Relaxed structures from a DFT study of these cases:
- an O dangling bond (backed by one Si) with added H near the interface of amorphous SiO2 on monolayer MoS2
- an O dangling bond (backed by one Si) near the interface of amorphous SiO2 on monolayer MoS2

They can include metastable forms and reference structures, such as a clean host or a free molecule. Learned potentials proposed many of the starting structures, and made any amorphous part.

A periodic cell (H7Mo16O86S32Si41, charge -1), relaxed in r2SCAN+rVV10:
182
Lattice="12.6898 0 0 0 10.9897 0 0 0 22.2049" pbc="T T T"
S 0.913 0.03 1.429
S 4.081 0.034 1.431
S 7.251 0.036 1.433
S 10.426 0.029 1.426
S 2.496 2.786 1.429
S 5.669 2.784 1.438
S 8.842 2.779 1.435
S 12.016 2.781 1.426
S 0.917 5.53 1.428
S 4.081 5.528 1.437
S 10.433 5.524 1.434
S 2.508 8.278 1.443
S 5.667 8.274 1.438
S 8.842 8.283 1.434
S 12.018 8.271 1.425
S 7.244 5.517 1.454
Mo 0.913 1.865 2.985
Mo 4.081 1.867 2.987
Mo 7.257 1.865 2.994
Mo 10.43 1.862 2.987
Mo 2.497 4.613 2.993
Mo 5.662 4.609 3.004
Mo 8.847 4.607 2.995
Mo 12.019 4.614 2.985
Mo 0.915 7.36 2.986
Mo 4.081 7.356 2.999
Mo 7.263 7.359 2.991
Mo 10.428 7.359 2.985
Mo 2.498 10.108 2.993
Mo 5.667 10.113 2.991
Mo 8.838 10.105 2.988
Mo 12.014 10.103 2.984
S 0.906 0.035 4.545
S 4.079 0.044 4.543
S 10.423 0.022 4.53
S 2.494 2.778 4.546
S 12.019 2.786 4.532
S 0.908 5.531 4.548
S 10.433 5.528 4.542
S 5.676 8.273 4.538
S 8.845 8.275 4.548
S 12.014 8.273 4.543
S 7.254 0.033 4.55
S 5.666 2.775 4.553
S 8.849 2.775 4.551
S 4.077 5.526 4.558
S 7.26 5.526 4.552
S 2.494 8.278 4.553
H 5.031 8.915 6.727
O 11.121 1.368 7.114
H 11.696 6.617 7.143
O 4.7 9.583 7.339
H 10.789 0.532 7.458
O 10.962 3.942 7.714
O 11.008 6.616 7.818
H 10.256 8.36 7.817
O 9.733 9.176 7.891
O 0.618 2.71 7.959
Si 11.677 2.535 8.073
O 7.235 9.889 8.132
Si 5.672 10.099 8.517
Si 10.82 5.238 8.682
O 5.282 0.651 8.801
O 3.081 2.125 8.901
Si 8.443 9.091 8.865
O 8.042 7.561 9.2
Si 1.529 2.315 9.254
O 9.328 5.285 9.294
O 5.468 3.151 9.465
O 6.618 5.416 9.522
Si 4.537 1.844 9.573
O 11.365 2.186 9.645
O 0.911 0.895 9.812
O 11.974 5.11 9.805
Si 8.04 6.1 9.862
O 5.48 9.262 9.883
Si 5.517 4.527 10.305
O 4.048 5.183 10.282
O 8.736 9.8 10.288
O 1.292 3.45 10.407
Si 12.131 1.041 10.512
O 1.626 6.048 10.477
O 11.2 10.707 10.522
Si 0.564 4.86 10.755
O 3.618 7.686 10.776
Si 3.108 6.209 11.095
Si 4.497 8.967 11.114
O 4.361 1.599 11.165
Si 9.715 10.679 11.191
O 9.166 1.224 11.257
O 3.459 10.187 11.338
O 8.112 6.036 11.479
O 5.85 4.359 11.884
O 12.43 1.484 12.042
O 10.56 5.984 12.059
Si 3.727 0.54 12.211
O 9.177 3.659 12.306
O 0.172 4.981 12.339
O 7.001 2.146 12.434
O 5.432 8.767 12.429
Si 8.623 2.142 12.48
Si 9.154 5.287 12.455
O 0.726 10.081 12.579
O 3.099 5.957 12.7
O 9.746 10.094 12.709
O 2.338 1.143 12.772
O 12.53 7.607 12.803
Si 0.801 0.674 12.964
Si 11.889 6.132 12.97
Si 6.064 3.299 13.078
O 4.768 0.105 13.376
Si 0.684 8.773 13.532
Si 5.758 9.829 13.622
O 7.291 10.318 13.605
O 4.681 2.747 13.708
O 2.204 8.226 13.744
O 9.029 1.337 13.847
Si 8.832 10.7 13.927
O 8.88 5.644 13.995
Si 2.767 6.736 14.089
O 6.877 3.949 14.327
O 0.329 0.879 14.485
O 11.418 5.996 14.516
O 4.147 6.842 14.937
O 0.036 9.274 14.944
O 2.7 3.746 15.027
O 1.609 6.007 14.968
O 5.482 9.126 15.035
Si 4.029 2.882 15.197
Si 9.923 6.069 15.156
O 9.303 10.103 15.333
O 9.37 7.508 15.631
Si 0.275 10.729 15.643
O 3.649 1.446 15.818
Si 6.691 3.792 15.936
Si 4.768 7.968 15.918
Si 1.829 4.732 15.972
O 5.1 3.628 16.167
O 0.486 3.929 16.443
O 9.915 5.016 16.38
Si 9.222 8.906 16.425
O 1.71 10.717 16.364
O 7.422 2.433 16.458
O 11.829 0.161 16.667
O 7.347 5.019 16.769
O 3.593 8.656 16.785
Si 2.687 0.861 16.983
O 5.882 7.4 16.958
O 7.819 9.09 17.24
O 2.668 5.105 17.296
O 9.628 1.329 17.369
O 10.489 8.943 17.416
Si 8.791 4.978 17.549
O 1.819 2.019 17.679
Si 8.314 2.146 17.79
Si 11.1 0.935 17.879
Si 0.601 3.095 17.865
O 3.617 0.08 18.04
Si 6.575 8.392 18.061
O 11.946 2.265 18.237
Si 3.74 9.453 18.2
O 8.813 3.591 18.379
O 9.098 6.238 18.491
O 1.107 6.766 18.453
O 5.326 9.282 18.628
H 6.541 1.194 18.807
Si 2.028 5.424 18.813
O 7.489 1.31 18.897
Si 10.977 9.251 18.936
O 0.963 4.148 19.014
O 2.529 8.969 19.14
O 10.919 10.878 19.116
O 12.507 8.872 19.228
O 7.266 7.771 19.384
Si 1.203 8.033 19.453
Si 8.774 7.252 19.719
O 9.899 8.422 19.846
O 2.962 5.694 20.022
H 1.985 6.805 20.942
O 1.304 7.545 20.992
O 8.787 6.479 21.133
H 8.036 5.917 21.347

A periodic cell (H7Mo16O86S32Si41, net moment 1 μB), relaxed in r2SCAN+rVV10:
182
Lattice="12.6898 0 0 0 10.9897 0 0 0 22.2049" pbc="T T T"
S 0.82 0.007 1.528
S 3.99 0.008 1.522
S 7.163 0.007 1.52
S 10.34 0.001 1.518
S 8.756 2.749 1.518
S 2.407 2.761 1.52
S 5.583 2.755 1.52
S 11.928 2.755 1.516
S 0.826 5.509 1.524
S 3.993 5.5 1.526
S 7.167 5.494 1.525
S 10.344 5.501 1.522
S 5.581 8.248 1.525
S 11.918 8.245 1.533
S 8.758 8.256 1.523
S 2.418 8.248 1.558
Mo 0.825 1.841 3.077
Mo 3.995 1.843 3.073
Mo 7.169 1.838 3.077
Mo 10.341 1.835 3.075
Mo 2.409 4.588 3.084
Mo 5.58 4.582 3.08
Mo 8.759 4.579 3.076
Mo 11.928 4.589 3.073
Mo 0.818 7.332 3.09
Mo 4.002 7.325 3.088
Mo 7.176 7.331 3.072
Mo 10.335 7.331 3.083
Mo 2.409 10.091 3.09
Mo 5.578 10.086 3.08
Mo 8.749 10.078 3.077
Mo 11.924 10.079 3.083
S 0.817 0.015 4.644
S 3.995 0.024 4.633
S 7.164 0.009 4.636
S 10.328 0 4.622
S 8.759 2.749 4.636
S 2.41 2.753 4.636
S 5.582 2.752 4.635
S 11.929 2.764 4.615
S 0.817 5.499 4.643
S 3.998 5.495 4.643
S 7.173 5.498 4.631
S 10.337 5.496 4.631
S 5.594 8.244 4.624
S 8.748 8.246 4.637
S 11.919 8.248 4.645
S 2.411 8.252 4.644
H 4.85 8.773 6.857
O 11.141 1.36 7.13
H 11.829 6.712 7.25
O 4.609 9.555 7.363
H 10.788 0.547 7.506
O 10.98 3.962 7.671
H 10.241 8.36 7.707
O 11.032 6.645 7.788
O 9.706 9.171 7.757
O 0.638 2.731 7.919
Si 11.697 2.562 8.049
O 7.197 9.861 8.01
Si 5.657 10.093 8.467
Si 10.837 5.26 8.639
O 5.292 0.656 8.717
Si 8.425 9.089 8.741
O 3.106 2.142 8.862
O 8.033 7.562 9.102
Si 1.553 2.33 9.211
O 9.34 5.302 9.238
O 5.513 3.139 9.442
Si 4.566 1.842 9.519
O 6.624 5.417 9.485
O 11.395 2.244 9.63
O 0.925 0.914 9.769
O 12 5.131 9.755
Si 8.046 6.117 9.794
O 5.534 9.29 9.863
O 8.731 9.823 10.146
Si 5.544 4.516 10.281
O 4.06 5.139 10.256
O 1.318 3.463 10.367
O 1.651 6.06 10.438
O 11.193 10.746 10.42
Si 12.143 1.066 10.463
Si 0.586 4.871 10.704
O 3.687 7.654 10.716
Si 3.138 6.194 11.047
O 9.119 1.235 11.141
O 4.404 1.569 11.107
Si 4.534 8.952 11.068
Si 9.697 10.7 11.061
O 3.475 10.155 11.295
O 8.125 6.082 11.413
O 5.878 4.37 11.868
O 12.435 1.472 12.005
O 10.57 5.981 11.993
Si 3.75 0.52 12.143
O 9.148 3.668 12.188
O 0.188 4.986 12.289
O 6.982 2.14 12.408
Si 8.607 2.15 12.379
Si 9.155 5.292 12.368
O 5.453 8.755 12.393
O 0.751 10.077 12.511
O 9.733 10.098 12.571
O 2.364 1.15 12.679
O 3.12 5.95 12.66
O 12.547 7.607 12.737
Si 0.837 0.669 12.893
Si 11.896 6.136 12.901
Si 6.068 3.304 13.062
O 4.777 0.103 13.331
Si 0.703 8.77 13.459
O 7.305 10.338 13.544
Si 5.78 9.835 13.565
O 9.065 1.348 13.733
O 4.663 2.799 13.704
O 2.223 8.225 13.694
Si 8.857 10.714 13.805
O 8.884 5.607 13.92
Si 2.784 6.737 14.035
O 6.896 3.906 14.329
O 0.432 0.875 14.434
O 11.423 6.012 14.45
O 1.607 6.016 14.916
O 4.152 6.831 14.912
O 0.059 9.271 14.877
O 5.52 9.122 14.981
Si 9.919 6.057 15.073
Si 4.076 2.862 15.221
O 2.813 3.837 15.23
O 9.363 10.107 15.195
O 9.338 7.491 15.538
Si 0.294 10.722 15.575
O 3.607 1.407 15.735
Si 6.779 3.689 15.934
Si 4.82 7.96 15.857
Si 1.809 4.823 16.001
O 5.202 3.462 16.227
O 9.948 5.012 16.304
Si 9.245 8.919 16.281
O 7.592 2.358 16.409
O 1.681 10.685 16.396
O 11.807 0.204 16.53
O 0.512 3.955 16.486
O 3.658 8.657 16.745
O 7.394 4.928 16.786
Si 2.697 0.828 16.938
O 5.94 7.392 16.899
O 7.854 9.146 17.106
O 10.515 8.941 17.262
O 2.456 5.445 17.363
O 9.627 1.134 17.547
Si 8.868 4.918 17.508
O 1.875 2.017 17.653
Si 8.376 2.103 17.818
Si 0.626 3.037 17.847
Si 11.172 0.843 17.862
O 3.649 0.07 17.997
Si 6.675 8.402 17.961
Si 3.856 9.458 18.142
O 11.979 2.211 18.21
O 8.974 3.532 18.33
O 9.181 6.158 18.469
O 5.442 9.312 18.549
H 6.705 0.896 18.741
O 12.664 8.552 18.718
Si 11.139 9.112 18.739
Si 2.093 5.276 18.949
O 7.395 1.526 18.962
O 11.234 10.715 19.048
O 1.02 4.052 19.052
O 2.721 8.884 19.14
O 7.415 7.809 19.269
O 1.476 6.617 19.579
Si 8.893 7.226 19.65
Si 1.3 8.23 19.605
O 10.108 8.314 19.718
O 3.444 5.015 19.836
O 8.849 6.545 21.107
O 0.929 8.784 21.071
H 8.076 6.029 21.355
H 1.602 8.728 21.761

A periodic cell (H7Mo16O86S32Si41, charge +1), relaxed in r2SCAN+rVV10:
182
Lattice="12.6898 0 0 0 10.9897 0 0 0 22.2049" pbc="T T T"
S 0.895 0.031 1.403
S 4.071 0.031 1.392
S 7.243 0.035 1.407
S 10.41 0.03 1.403
S 2.482 2.785 1.39
S 5.662 2.781 1.402
S 8.83 2.779 1.408
S 11.998 2.781 1.398
S 0.899 5.532 1.395
S 4.07 5.528 1.4
S 7.239 5.521 1.422
S 10.415 5.528 1.412
S 2.495 8.267 1.415
S 5.66 8.275 1.404
S 8.831 8.284 1.414
S 11.99 8.268 1.412
Mo 0.898 1.869 2.947
Mo 4.067 1.867 2.941
Mo 2.483 4.613 2.946
Mo 2.486 10.105 2.95
Mo 7.243 1.864 2.96
Mo 10.416 1.862 2.958
Mo 5.649 4.609 2.958
Mo 8.832 4.609 2.964
Mo 12.003 4.615 2.951
Mo 0.897 7.361 2.951
Mo 4.074 7.355 2.958
Mo 7.247 7.362 2.956
Mo 10.408 7.357 2.964
Mo 5.652 10.11 2.955
Mo 8.824 10.107 2.962
Mo 11.998 10.103 2.954
S 0.898 0.036 4.5
S 4.066 0.045 4.493
S 7.236 0.034 4.513
S 10.413 0.027 4.499
S 2.484 2.781 4.498
S 5.65 2.776 4.506
S 8.835 2.775 4.515
S 12.008 2.787 4.491
S 0.9 5.528 4.503
S 4.065 5.523 4.51
S 7.241 5.526 4.51
S 10.418 5.523 4.513
S 2.486 8.277 4.508
S 5.662 8.277 4.503
S 8.824 8.274 4.516
S 12.002 8.274 4.511
O 11.156 1.43 7.057
H 4.408 8.746 7.125
O 4.556 9.689 7.234
H 10.752 0.64 7.433
O 10.971 3.997 7.691
H 10.154 8.324 7.722
O 9.593 9.118 7.701
O 0.633 2.752 7.944
O 11.084 6.679 7.926
H 12.01 6.938 7.895
O 7.113 9.84 8.008
Si 11.69 2.592 8.056
Si 5.57 10.091 8.444
Si 10.813 5.26 8.713
Si 8.346 9.073 8.74
O 5.277 0.649 8.786
O 3.082 2.117 8.904
O 7.973 7.551 9.131
Si 1.526 2.305 9.246
O 9.289 5.296 9.234
O 5.469 3.149 9.493
O 6.581 5.41 9.546
Si 4.54 1.842 9.582
O 11.358 2.207 9.608
O 0.88 0.876 9.744
O 5.334 9.141 9.721
O 11.958 5.07 9.831
Si 8.005 6.109 9.834
O 8.673 9.838 10.119
O 1.274 3.404 10.426
Si 5.51 4.512 10.363
O 4.031 5.148 10.353
O 11.136 10.719 10.392
Si 12.102 1.025 10.453
O 1.604 5.999 10.501
Si 0.546 4.809 10.786
O 3.562 7.645 10.87
O 9.078 1.232 11.148
Si 4.466 8.937 11.059
Si 9.645 10.694 11.054
O 4.382 1.587 11.17
Si 3.071 6.157 11.161
O 3.46 10.181 11.279
O 8.117 6.081 11.446
O 5.861 4.356 11.944
O 12.398 1.409 11.998
O 10.555 5.971 12.039
Si 3.717 0.516 12.181
O 9.121 3.661 12.206
O 5.497 8.812 12.304
Si 8.584 2.141 12.404
O 0.146 4.929 12.364
Si 9.136 5.283 12.409
O 6.959 2.127 12.463
O 0.745 10.031 12.554
O 9.694 10.077 12.555
O 2.32 1.133 12.693
O 3.018 5.881 12.763
O 12.553 7.565 12.797
Si 0.8 0.63 12.912
Si 11.875 6.107 12.962
Si 6.046 3.284 13.139
O 4.732 0.075 13.367
Si 0.693 8.739 13.527
Si 5.778 9.829 13.544
O 7.289 10.368 13.55
O 9.079 1.334 13.74
O 4.637 2.798 13.79
O 2.206 8.188 13.784
Si 8.848 10.704 13.808
O 8.859 5.59 13.959
Si 2.749 6.695 14.145
O 0.391 0.854 14.449
O 6.894 3.865 14.403
O 11.397 5.992 14.504
O 4.162 6.779 14.945
O 5.548 9.045 14.923
O 0.03 9.263 14.928
O 1.606 6.023 15.099
Si 9.892 6.031 15.12
O 9.361 10.076 15.188
Si 4.067 2.85 15.319
O 2.86 3.885 15.401
O 9.313 7.462 15.597
Si 0.255 10.724 15.613
O 3.544 1.399 15.791
Si 4.844 7.93 15.85
Si 6.796 3.629 16.006
Si 1.839 4.842 16.199
O 5.236 3.357 16.326
O 9.929 4.97 16.337
Si 9.226 8.912 16.296
O 7.644 2.313 16.472
O 1.625 10.694 16.462
O 11.762 0.228 16.557
O 0.54 3.95 16.639
O 3.686 8.669 16.711
O 7.388 4.876 16.865
O 5.96 7.382 16.906
Si 2.662 0.815 17.012
O 7.838 9.163 17.115
O 10.493 8.945 17.285
Si 8.873 4.872 17.557
O 2.454 5.445 17.58
O 9.625 1.065 17.729
O 1.877 1.989 17.788
Si 11.194 0.814 17.942
Si 8.384 2.064 17.904
O 3.629 0.03 18.042
Si 0.638 3.024 17.992
Si 6.675 8.4 17.972
Si 3.85 9.417 18.138
O 11.987 2.176 18.319
O 8.998 3.497 18.397
O 9.2 6.117 18.511
O 5.423 9.264 18.583
O 12.673 8.451 18.689
Si 11.168 9.059 18.738
H 6.478 1.223 18.754
O 7.366 1.477 19.015
O 2.701 8.806 19.103
O 11.338 10.648 19.097
O 0.998 4.013 19.222
Si 2.132 5.213 19.189
O 7.443 7.811 19.272
Si 1.299 8.16 19.614
Si 8.91 7.217 19.651
O 10.139 8.284 19.749
O 1.431 6.57 19.774
O 3.408 4.882 20.082
O 8.825 6.537 21.124
O 0.984 8.797 21.091
H 0.897 9.755 21.109
H 8.112 5.899 21.226

A periodic cell (H7Mo16O86S32Si41, net moment 1 μB), relaxed in r2SCAN+rVV10:
182
Lattice="12.6898 0 0 0 10.9897 0 0 0 22.2049" pbc="T T T"
S 2.579 2.731 1.499
S 5.75 2.728 1.505
S 8.921 2.721 1.497
S 12.096 2.724 1.49
S 1 5.476 1.497
S 4.164 5.473 1.509
S 7.326 5.463 1.514
S 10.508 5.471 1.493
S 2.591 8.223 1.517
S 5.748 8.219 1.506
S 8.921 8.226 1.5
S 12.095 8.217 1.498
S 0.994 10.964 1.498
S 4.163 10.968 1.502
S 7.33 10.968 1.501
S 10.507 10.961 1.491
Mo 0.993 1.81 3.049
Mo 10.51 1.805 3.048
Mo 12.096 4.56 3.043
Mo 10.506 7.303 3.049
Mo 12.094 10.049 3.05
Mo 4.163 1.812 3.054
Mo 7.338 1.809 3.058
Mo 2.578 4.557 3.061
Mo 5.746 4.553 3.067
Mo 8.926 4.551 3.054
Mo 0.993 7.306 3.054
Mo 4.165 7.302 3.068
Mo 7.342 7.303 3.054
Mo 8.918 10.049 3.052
Mo 2.579 10.055 3.061
Mo 5.748 10.056 3.06
S 2.575 2.723 4.612
S 5.75 2.72 4.617
S 8.93 2.72 4.611
S 12.096 2.733 4.588
S 0.985 5.473 4.61
S 4.161 5.469 4.623
S 7.343 5.47 4.613
S 10.51 5.47 4.6
S 2.575 8.223 4.619
S 5.76 8.218 4.609
S 8.924 8.217 4.609
S 12.091 8.218 4.608
S 0.985 10.972 4.61
S 4.162 10.979 4.61
S 7.337 10.968 4.614
S 10.503 10.958 4.591
H 4.859 8.651 7.008
O 11.065 1.41 7.123
H 11.826 6.761 7.328
O 4.622 9.495 7.404
H 10.747 0.577 7.489
O 10.935 3.989 7.698
O 10.998 6.67 7.811
H 10.201 8.366 7.767
O 9.669 9.179 7.817
O 0.581 2.747 7.938
Si 11.64 2.582 8.07
O 7.181 9.903 8.083
Si 5.629 10.109 8.511
O 5.211 0.668 8.682
Si 10.798 5.287 8.667
Si 8.396 9.109 8.814
O 3.047 2.171 8.859
Si 1.499 2.357 9.23
O 7.978 7.585 9.163
O 9.299 5.332 9.255
O 5.457 3.141 9.433
Si 4.503 1.849 9.512
O 6.585 5.423 9.485
O 11.34 2.239 9.644
O 0.883 0.938 9.794
O 11.96 5.161 9.781
Si 7.999 6.125 9.826
O 5.512 9.367 9.94
O 4.012 5.151 10.249
O 8.718 9.826 10.223
Si 5.494 4.52 10.269
O 1.27 3.493 10.382
Si 12.104 1.082 10.497
O 1.616 6.091 10.459
O 11.176 10.745 10.486
Si 0.548 4.904 10.732
O 3.683 7.669 10.686
Si 3.112 6.222 11.049
O 4.336 1.552 11.094
Si 4.492 8.97 11.114
Si 9.684 10.702 11.141
O 9.131 1.245 11.211
O 3.405 10.146 11.347
O 8.075 6.061 11.443
O 5.83 4.366 11.85
O 12.401 1.515 12.03
O 10.524 5.995 12.029
Si 3.696 0.528 12.167
O 9.132 3.677 12.268
O 0.151 5.021 12.315
O 6.967 2.148 12.403
Si 8.589 2.156 12.438
Si 9.113 5.305 12.419
O 5.388 8.75 12.453
O 0.682 10.109 12.553
O 2.318 1.159 12.726
O 3.113 6.007 12.663
O 9.704 10.107 12.655
O 12.479 7.637 12.781
Si 0.781 0.701 12.936
Si 11.849 6.156 12.942
Si 6.036 3.305 13.043
O 4.744 0.12 13.337
Si 0.639 8.8 13.501
Si 5.723 9.844 13.614
O 7.26 10.319 13.598
O 4.645 2.752 13.659
O 2.16 8.254 13.717
O 9.002 1.35 13.804
Si 8.804 10.714 13.881
O 8.834 5.661 13.96
Si 2.745 6.772 14.045
O 6.837 3.95 14.303
O 0.342 0.908 14.469
O 11.377 6.012 14.489
O 1.578 6.01 14.895
O 4.098 6.882 14.94
O -0.001 9.3 14.92
O 2.648 3.719 14.972
O 5.426 9.178 15.046
Si 3.991 2.87 15.144
Si 9.877 6.082 15.12
O 9.297 10.121 15.285
O 9.327 7.521 15.603
Si 0.241 10.752 15.616
O 3.605 1.436 15.772
Si 6.64 3.793 15.909
Si 1.781 4.729 15.878
Si 4.731 8.004 15.915
O 5.044 3.627 16.126
O 9.863 5.033 16.349
O 7.373 2.439 16.442
O 0.438 3.957 16.401
Si 9.204 8.93 16.376
O 1.657 10.721 16.382
O 11.781 0.206 16.618
O 7.29 5.024 16.747
O 3.561 8.671 16.815
Si 2.65 0.874 16.951
O 5.855 7.438 16.952
O 2.619 5.131 17.209
O 7.809 9.134 17.206
O 9.572 1.348 17.349
O 10.476 8.962 17.367
Si 8.74 4.994 17.518
O 1.791 2.054 17.634
Si 11.05 0.963 17.836
Si 8.262 2.174 17.78
Si 0.557 3.101 17.804
O 3.579 0.119 18.032
Si 6.574 8.435 18.032
O 11.904 2.294 18.202
Si 3.745 9.504 18.201
O 8.776 3.614 18.359
O 9.053 6.251 18.465
O 1.185 6.822 18.502
O 5.339 9.353 18.604
H 6.642 0.906 18.703
Si 1.985 5.413 18.699
O 7.417 1.425 18.933
Si 10.96 9.28 18.881
O 0.94 4.169 18.962
O 12.512 8.918 19.141
O 10.897 10.902 19.075
O 2.571 8.999 19.197
O 7.265 7.824 19.362
Si 1.202 8.129 19.457
Si 8.766 7.277 19.689
O 9.912 8.433 19.804
O 3 5.612 19.921
O 1.173 7.694 21.02
O 8.788 6.525 21.117
H 1.818 6.989 21.189
H 8.104 5.871 21.288

A periodic cell (H7Mo16O86S32Si41, net moment 1 μB), relaxed in HSE06+D3(BJ):
182
Lattice="12.6898 0 0 0 10.9897 0 0 0 22.2049" pbc="T T T"
S 10.315 0.045 1.536
S 0.795 0.052 1.545
S 3.964 0.054 1.54
S 7.138 0.052 1.538
S 2.381 2.805 1.54
S 5.558 2.799 1.54
S 8.73 2.793 1.537
S 11.902 2.798 1.535
S 3.968 5.542 1.545
S 7.141 5.536 1.544
S 10.32 5.544 1.541
S 0.8 5.551 1.543
S 5.556 8.292 1.543
S 8.733 8.299 1.54
S 11.893 8.289 1.549
S 2.392 8.293 1.575
Mo 0.799 1.884 3.077
Mo 3.97 1.887 3.073
Mo 7.144 1.882 3.077
Mo 10.316 1.879 3.074
Mo 2.383 4.631 3.084
Mo 5.555 4.626 3.08
Mo 8.734 4.623 3.075
Mo 11.902 4.633 3.073
Mo 0.791 7.376 3.087
Mo 3.976 7.368 3.085
Mo 7.152 7.374 3.07
Mo 10.31 7.375 3.079
Mo 2.383 10.136 3.087
Mo 5.552 10.13 3.077
Mo 8.723 10.121 3.074
Mo 11.899 10.123 3.08
S 10.302 0.042 4.599
S 0.792 0.057 4.621
S 3.968 0.068 4.611
S 7.14 0.052 4.614
S 2.384 2.797 4.616
S 5.557 2.795 4.616
S 8.733 2.793 4.615
S 11.903 2.807 4.594
S 0.791 5.543 4.622
S 3.972 5.539 4.622
S 7.149 5.542 4.611
S 10.312 5.54 4.61
S 2.384 8.295 4.62
S 5.569 8.286 4.598
S 8.724 8.29 4.613
S 11.894 8.292 4.621
H 4.895 8.863 6.736
O 11.132 1.381 7.108
H 11.858 6.704 7.247
O 4.612 9.578 7.312
H 10.794 0.561 7.472
O 10.99 3.966 7.679
H 10.213 8.305 7.708
O 9.676 9.111 7.744
O 11.065 6.642 7.783
O 0.64 2.721 7.909
Si 11.7 2.562 8.039
O 7.184 9.842 8.002
Si 5.642 10.09 8.437
Si 10.853 5.266 8.637
O 5.292 0.65 8.717
Si 8.405 9.07 8.737
O 3.103 2.131 8.866
O 8.005 7.559 9.144
Si 1.549 2.319 9.2
O 9.357 5.326 9.229
Si 4.561 1.828 9.521
O 5.506 3.124 9.459
O 6.649 5.377 9.501
O 11.401 2.226 9.614
O 0.923 0.9 9.748
O 12.009 5.135 9.755
Si 8.054 6.104 9.807
O 5.485 9.266 9.812
O 8.73 9.838 10.117
Si 5.557 4.496 10.298
O 4.086 5.141 10.272
Si 12.147 1.052 10.449
O 1.307 3.448 10.355
O 1.671 6.034 10.436
O 11.189 10.741 10.418
Si 0.593 4.86 10.699
O 3.683 7.64 10.751
Si 9.689 10.696 11.048
O 9.117 1.23 11.143
O 4.398 1.543 11.105
Si 3.148 6.176 11.06
Si 4.535 8.943 11.053
O 3.475 10.135 11.3
O 8.14 6.051 11.423
O 5.881 4.347 11.886
O 12.451 1.446 11.989
O 10.577 5.964 12.001
Si 3.75 0.498 12.143
O 9.172 3.65 12.207
O 0.194 4.98 12.281
O 5.496 8.773 12.348
O 7.005 2.14 12.44
Si 8.624 2.137 12.39
Si 9.17 5.271 12.38
O 0.762 10.052 12.519
O 9.713 10.076 12.548
O 2.368 1.122 12.683
O 3.115 5.921 12.668
O 12.537 7.596 12.75
Si 0.841 0.645 12.886
Si 11.902 6.12 12.902
Si 6.085 3.298 13.088
O 4.779 0.085 13.326
Si 0.706 8.75 13.466
Si 5.791 9.827 13.545
O 7.308 10.342 13.558
O 9.092 1.323 13.73
O 4.69 2.786 13.737
O 2.212 8.184 13.704
Si 8.864 10.695 13.795
O 8.903 5.587 13.93
Si 2.783 6.704 14.042
O 0.422 0.859 14.419
O 6.905 3.91 14.352
O 11.437 5.982 14.449
O 1.622 5.975 14.931
O 4.153 6.809 14.906
O 5.521 9.088 14.941
O 0.077 9.261 14.883
Si 9.939 6.038 15.077
O 9.378 10.075 15.176
Si 4.11 2.848 15.253
O 2.846 3.815 15.268
O 9.367 7.473 15.534
Si 0.309 10.714 15.566
O 3.647 1.397 15.774
Si 4.828 7.943 15.834
Si 6.804 3.68 15.953
Si 1.825 4.793 16.019
O 5.233 3.449 16.256
O 9.969 5.009 16.318
Si 9.26 8.899 16.27
O 7.619 2.348 16.415
O 1.7 10.691 16.374
O 11.83 0.188 16.532
O 0.537 3.915 16.502
O 3.676 8.646 16.723
O 7.423 4.909 16.811
O 5.95 7.377 16.871
Si 2.717 0.809 16.952
O 7.863 9.121 17.081
O 10.518 8.927 17.262
O 2.45 5.425 17.385
O 9.65 1.111 17.547
Si 8.898 4.897 17.524
O 1.897 1.988 17.68
Si 8.405 2.084 17.818
Si 11.191 0.815 17.864
Si 0.645 3.001 17.862
Si 6.686 8.379 17.934
O 3.647 0.031 18.012
Si 3.865 9.422 18.131
O 12.001 2.175 18.22
O 9.012 3.505 18.328
O 9.208 6.115 18.507
O 5.452 9.277 18.533
H 6.736 0.882 18.744
O 12.667 8.516 18.729
Si 11.147 9.085 18.737
O 7.425 1.51 18.96
Si 2.077 5.254 18.96
O 11.251 10.685 19.043
O 1.025 4.021 19.067
O 2.729 8.829 19.114
O 7.429 7.781 19.235
O 1.483 6.59 19.605
Si 1.308 8.203 19.608
Si 8.897 7.209 19.655
O 10.112 8.294 19.711
O 3.439 4.98 19.851
O 8.826 6.567 21.124
O 0.963 8.775 21.067
H 8.043 6.082 21.39
H 1.622 8.692 21.764
